Computed values

* Mo$_2$Nb$_2$CN$_3$ (space group P3m1), +2.4% uniaxial strain along [0001], other dimensions held: BLYP density of states within about 0.2 eV of the Fermi energy 0.386 states/eV per atom
* tetradymite-type Bi$_2$Se$_2$Te, +4.5% biaxial strain in the (11-20) plane, other dimensions held: HSE06+D3 mean NN distance 2.940 angstrom, shortest Bi nearest-neighbour distance 2.861 angstrom, d$_{max}$ from Bi to its first coordination shell 3.260 angstrom
* GeSb2Se4 (space group I-4m2): DFT-PBEsol atomic volume 25.4 Å³/atom
* cubic LaFeO3 (space group Pm-3m): optB88-vdW+U+SOC magnetization M 1.00 μB per atom [experimental value: LaFeO3 (orthorhombic perovskite, Pnma): saturation moment per atom 0.0088 μB (single crystal, in a saturating field, weak ferromagnetic moment of canted antiferromagnet, bulk)]
* Y$_3$PbC (yttrium lead carbide) (space group Pm$\bar{3}$m), +1.6% biaxial strain in the (110) plane: DFT-r2SCAN density of states within about 0.2 eV of the Fermi energy 0.471 states/eV per atom, strain energy per atom 6.682 meV/atom, average in-plane normal stress (+ tensile, − compressive) 2.816 GPa
* Ga$_4$AlPAs$_4$ (space group R3m): PET-MAD-S 1.6 (machine-learned potential) incompressibility 67 GPa
* AlGaS2Te (space group Pmm2), +3% shear strain between [100] and [001]: DFT-PBEsol calculated min. direct gap 2.259 eV
* Cd$_2$SiGeP$_3$Sb (space group P1): PBEsol+D3(BJ) electron band mass 0.10 m_e